Simulation summary

ωB97M-V//ωB97X-D3(BJ) predicts that gaseous Ti(C5Me5)(OMe) (name: methoxo(pentamethylcyclopentadienyl)titanium) has a Ti 3d character of the orbital vacated on vertical ionization of 60 %, a Ti 4s character of the orbital vacated on vertical ionization of 34 % and a root-mean-square radius of the orbital emptied on vertical ionisation of 1.6 Å. ωB97M-V//ωB97X-D3(BJ) gives gaseous Ti(O)H (name: hydridooxotitanium) a Ti 3d character of the orbital vacated on vertical ionization of 94 %, a fraction of the vertically ionized orbital outside the occupied free-atom shells of 6 % and a root-mean-square radius of the orbital emptied on vertical ionisation of 1.0 Å. ωB97M-V//ωB97X-D3(BJ) predicts that gaseous TiCl2(NH2) (name: amidodichlorotitanium) has a Ti 3d character of the orbital vacated on vertical ionization of 79 %, a Ti 4s character of the orbital vacated on vertical ionization of 12 %, a fraction of the vertically ionized orbital outside the occupied free-atom shells of 6 % and a root-mean-square radius of the orbital emptied on vertical ionisation of 1.2 Å. ωB97M-V//ωB97X-D3(BJ) predicts that gaseous TiI2 (name: titanium diiodide) has a Ti 3d character of the orbital vacated on vertical ionization of 66 %, a Ti 4s character of the orbital vacated on vertical ionization of 26 %, an I 5p character of the orbital vacated on vertical ionization of 5 % and a root-mean-square radius of the orbital emptied on vertical ionisation of 1.4 Å.